We ran PBE0@PBE on a sheet of Bi2Se2Te (two layers, turned 180°, Se over Bi) and found that its E_vac − E_VBM is 6.06 eV.